Calculated properties

crystal	case	method	remark	result
4H-SiC(0001), with one H on each top Si atom, after adsorbing 4.1 HCl per nm²	0.98 nm² cell	r2SCAN+rVV10	a rebuilt layer, which a real surface needn't reach; from a provisional projection; on the hexagonally stacked one of this polytype's two terraces	back-bond strength as mean ICOHP before modification, Si–C bonds that stay intact at surface Si bonding to 1 added Cl -7.02 eV; mean ICOHP of remaining silicon–carbon back bonds after the modification at surface Si attached to 1 added Cl -7.28 eV
clean C(100)-(2×1) surface of diamond, with symmetric dimers, after uptake of 11.9 F atoms/nm²	1.01 nm² cell	r2SCAN+rVV10	from a provisional projection; r2SCAN+rVV10's magnetism here may be an artefact	mean ICOHP of the intact C–C back bonds before modification, for surface C bonded to 1 F of the added atoms -12.84 eV; post-modification mean ICOHP of surviving C-C back bonds at surface C bonded to 1 added F -10.23 eV